First-principles data

r²SCAN gives cubic lanthanum iron rhenium nitride (La₂FeReN₆) (Fm3̄m) a largest atomic magnetic moment of 1.98 μB, a saturation magnetization of 0.31 T, a Fermi-level spin polarization magnitude of 84 % and a min(E_non-FM) − EFM of 112 meV per magnetic atom.
r²SCAN predicts that Sc2Cu2In (P4/mbm) has a compression modulus of 94 GPa.